Computed values

Within vdW-DF-cx, orthorhombic S1 Sn3 (Pmm2) (+1% equibiaxial strain in (001)) is found to have a ΔE vs. the undeformed cell of 1.908 meV per atom and a mean in-plane stress σ∥ (positive = tensile) of 0.909 GPa.